Computed values

crystal  case  theory  remark  Ru 3d5/2 core-level binding energy relative to E_F (calibrated against one experimental peak) [eV]  Ru 3d5/2 relative binding energy (substrate line set to zero) [eV]
Ru(0001)-(2×2) with 0.25 ML of O in hcp sites  surface Ru atom (bonded to 9 Ru, and to Cl of the adsorbate; 1.2 Å below the adsorbate-free surface's top heavy atom; one of 2 alike) beside intact adsorbed InCl3, surface concentration Γ = 0.99 nm⁻²  PBEsol ΔSCF on r2SCAN+rVV10 geometries  its lab check passed, but had no case like this; partly dissociated, with a bond stretched by over 18%; at best metastable, as a reacted form is lower  279.75  -0.24